monoclinic ZnHg₂S₃ (space group Cc); PBEsol; θD from elastic constants: 207.0 K
HfIrCu (space group Cmcm); rVV10 (remark: doubtful: it includes the strain energy of another functional's geometry); formation enthalpy: -0.60 eV atom⁻¹
PbGe2Br6 (space group C2/m); HSE06; calculated E_gap: 4.02 eV
triclinic Sr₄Au₄In₃Ag (space group P1); r2SCAN; isotropic aggregate VP: 2.943 km/s; transverse wave speed cT in a polycrystalline solid: 1.365 km/s; θD from elastic constants: 153.7 K